Calculated properties

| Compound | Symmetry | Theory | Largest lasting moment of a d shell in the paramagnet [μB] | Largest instantaneous moment of a d shell [μB] | Mass enhancement of the quasiparticles |
|---|---|---|---|---|---|
| Fe₄Al₃Ge | No. 123 | PBEsol+DMFT | 0.541 | 1.706 | 1.606 |